DFT results

With RPBE//r2SCAN+rVV10, we obtain for the reaction CH3(g) + H* → CH4(g) (abstraction by a radical) at a surface Si atom on 4H-SiC(11-20) covered with H (surface supercell of 1.07 nm²) (remark: r2SCAN+rVV10 missed its lab check on barriers) an activation barrier (from the adsorbed state) of 0.18 eV, a transition-state energy (relative to the separated reactants) of 0.23 eV, a reverse barrier (from the adsorbed products) of 1.13 eV and an overall barrier (largest rise from any state to a later one, desorption included) of 0.23 eV.